First-principles data

| formula | symmetry | functional | formation enthalpy [eV per atom] |
|---|---|---|---|
| FeCr$_2$Se$_4$ | C2/m | r2SCAN meta-GGA | -0.69 |
| Rb$_4$ZrS$_4$ | P$\bar{4}$2$_1$c | DFT (PBE) | -1.37 |
| LiNiCrO4 | Imma | r2SCAN meta-GGA | -1.83 |
| SrEuRu$_4$Ge$_4$ | P4/mmm | r2SCAN meta-GGA | -0.57 |
| PbS$_2$O$_6$ | R$\bar{3}$ | r2SCAN+rVV10 | -1.38 |
| KNdTe$_2$ | R$\bar{3}$m | DFT (PBE) | -1.42 |
| Pb$_2$CuMoO$_6$ | C2/c | r2SCAN meta-GGA | -1.52 |
| Ba2CaB6O12 | R-3 | r2SCAN meta-GGA | -2.92 |
| Cs$_3$TaSnAs$_4$ | C2/m | r2SCAN meta-GGA | -0.52 |
| UCo$_2$Ga$_2$ | I4/mmm | r2SCAN meta-GGA | -0.21 |
| Lu$_2$Pt$_2$In | P4/mbm | DFT (PBE) | -1.06 |
| MgFe$_2$Mo$_2$O$_8$Cl$_2$ | C2/m | r2SCAN+U | -1.93 |